{"compound": "Ba₈ZrTi₇O₂₄(110) surface", "space_group": "I4mm", "system": "terminated by a half layer of O over Ba₄Ti₄O₄, from the bulk band edges", "method": "HSE06", "VBM depth below vacuum [eV]": 6.0}
{"compound": "fluorite CaF₂", "system": "Cl_F center", "method": "r²SCAN with HSE06 band edges", "full width at half maximum of the emission band at 300 K for electron capture at charge +1 [eV]": 0.86}
{"compound": "sapphire (Al₂O₃)", "system": "Ti_Al–Ca_Al pair", "method": "HSE06", "binding energy of the complex (EF at the VBM, positive means attraction) [eV]": -0.21, "binding energy of the complex (EF at midgap, positive means attraction) [eV]": 0.68, "binding energy of the complex (EF at the CBM, positive means attraction) [eV]": -0.35, "binding energy of the complex (neutral pair from neutral constituents, positive means attraction) [eV]": 3.76}
{"compound": "y-Y₂Si₂O₇", "system": "vanadium-for-Y substitution", "method": "HSE06", "(+2/+1) thermodynamic transition level above the valence band edge [eV]": 0.67, "(+2/+1) thermodynamic transition level below the conduction band edge [eV]": 6.40, "(+1/0) thermodynamic transition level above the valence band edge [eV]": 1.94, "(+1/0) thermodynamic transition level below the conduction band edge [eV]": 5.13, "(0/−1) thermodynamic transition level above the valence band edge [eV]": 4.12, "(0/−1) thermodynamic transition level below the conduction band edge [eV]": 2.96}
{"compound": "ZnO", "system": "Sn_Zn–Li_Zn pair", "method": "HSE06", "net magnetic moment of the defect with charge +1 [μ_B]": 0}
{"compound": "GaP", "system": "Alᵢ diffusion, q = +3", "method": "CCSD(T) embedded in RPA+", "remark": "The region's orbitals weren't clearly set apart from the rest in both structures, so the two regions may not be alike", "migration energy for three-dimensional diffusion [eV]": 1.16}
{"compound": "AlN", "system": "V_Al–C_N pair", "method": "PBE0", "remark": "C_N–v_Al(+5) can rearrange into a lower defect; C_N–v_Al(+5) may not be converged; C_N–v_Al(+4) can rearrange into a lower defect; C_N–v_Al(+4) may not be converged; C_N–v_Al can rearrange into a lower defect", "(+5/+4) thermodynamic transition level above the valence band edge [eV]": 0.46}
{"compound": "MgO", "system": "N_O–F_O pair", "method": "HSE06", "remark": "F_O–N_O(+4) may not be converged; N_O(+4) may not be converged", "binding energy of the complex (EF at the VBM, positive means attraction) [eV]": -1.01}
{"compound": "Ca₂MgO₃", "space_group": "P3̄m1", "system": "Li_Mg center", "method": "r²SCAN with HSE06 band edges", "remark": "further charges may be stable", "full width at half maximum of the emission band at 300 K for electron capture at charge 0 [eV]": 0.64}
{"compound": "CuAlTeS", "space_group": "Cc", "system": "V_Te center, optimal growth conditions for forming the defect", "method": "r²SCAN with HSE06 band edges", "formation energy with the Fermi level at midgap [eV]": 2.51}
{"compound": "Ti(001) surface", "space_group": "Fmmm", "system": "terminated by Ti over Ti", "method": "r2SCAN", "magnetization integrated within the sphere around each topmost Ti atom [μ_B]": 1.09}
{"compound": "Cu₂ZnSiSeS₃", "space_group": "Pmn2₁", "system": "random alloy", "method": "HSE06", "theoretical electronic band gap [eV]": 2.4}
{"compound": "stibioclaudetite (SbAsO₃)", "system": "Se_As center", "method": "DD-RSH-CAM", "(+1/−1) thermodynamic transition level above the valence band edge [eV]": 3.34, "(+1/−1) thermodynamic transition level below the conduction band edge [eV]": 2.04, "(−1/−3) thermodynamic transition level above the valence band edge [eV]": 4.20, "(−1/−3) thermodynamic transition level below the conduction band edge [eV]": 1.18}
{"compound": "BaLu₂O₄", "space_group": "Pnma", "system": "Luᵢ center", "method": "HSE06", "(+3/+2) thermodynamic transition level above the valence band edge [eV]": 4.37, "(+3/+2) thermodynamic transition level below the conduction band edge [eV]": 0.35}
{"compound": "ZnMoTeO₆", "space_group": "P2₁2₁2", "system": "Ho_Te center", "method": "r²SCAN+rVV10 with HSE06 band edges", "remark": "4f levels left out", "(+1/0) thermodynamic transition level above the valence band edge [eV]": 1.25, "(+1/0) thermodynamic transition level below the conduction band edge [eV]": 2.88, "(0/−1) thermodynamic transition level above the valence band edge [eV]": 1.36, "(0/−1) thermodynamic transition level below the conduction band edge [eV]": 2.77}
{"compound": "AsOF(010) surface", "space_group": "Cc", "system": "terminated by AsF over O", "method": "r²SCAN+rVV10", "surface energy per unit area [J m⁻²]": 0.1}
{"compound": "MgAgAs-type TiPtGe", "system": "Hᵢ center", "method": "r²SCAN with HSE06 band edges", "(+1/−1) thermodynamic transition level above the valence band edge [eV]": 0.97, "(+1/−1) thermodynamic transition level below the conduction band edge [eV]": 0.65}
{"compound": "Bi₂Se", "space_group": "P3̄m1", "system": "V_Se⁰ center, Wyckoff position 2c at (0, 0, 0.36), Se-rich limit", "method": "r²SCAN+rVV10", "formation energy E_f [eV]": 0.8}
{"compound": "TeSe₂", "space_group": "R3̄m", "system": "Liᵢ center, optimal growth conditions for forming the defect", "method": "r²SCAN+rVV10 with HSE06 band edges", "formation energy with the Fermi level at midgap [eV]": 0.15}
{"compound": "BaIn₂As₂(210) surface", "space_group": "P2/m", "system": "terminated by In over 2 In", "method": "r²SCAN+rVV10", "theoretical band gap at the surface [eV]": 0.47}
{"compound": "CuAu-type InGaAs₂", "system": "Te_As–Si_In pair, modeled as an ordered alloy", "method": "HSE06", "net magnetic moment of the defect with charge +2 [μ_B]": 0}
{"compound": "Mg2HgTe3", "space_group": "Cc", "system": "(33-1) surface, ending in Mg2HgTe3 over Mg2HgTe3, from the bulk band edges", "method": "r²SCAN+rVV10", "VBM depth below vacuum [eV]": 5.8}
{"compound": "Sr₃CuIrO₆", "space_group": "C2/c", "system": "V_Cu⁰ center, copper chemical potential at its upper limit", "method": "r2SCAN", "unrelaxed defect formation energy [eV]": 2.16, "net magnetic moment change Δμ [μ_B]": 1}
{"compound": "Y₃Ge₇(010) surface", "space_group": "Cmmm", "system": "terminated by a half layer of Ge over Y", "method": "r2SCAN", "vacuum work function [eV]": 4.8}